First-principles data

NH₂/NH-terminated β-Si₃N₄(101̄0) (4.5 NH₂/nm², 4.5 NH/nm²), etch step (*N)2SiF2 + H2O(g) → (*N)SiF2(OH) + *NH (H2O breaking the Si-N back bond; once the site has reacted with 1 HF), supercell cross-section 1.32 nm² | HSE06-D3(BJ)//r2SCAN+rVV10 | calculated gap of the thin slab with its surface states (before the step) 4.73 eV | highest occupied level of the slab (before the step, relative to vacuum) -5.60 eV | lowest unoccupied level of the slab (before the step, relative to vacuum) -0.87 eV | calculated gap of the thin slab with its surface states (at the transition state) 4.72 eV | calculated gap of the thin slab with its surface states (with the products adsorbed) 4.84 eV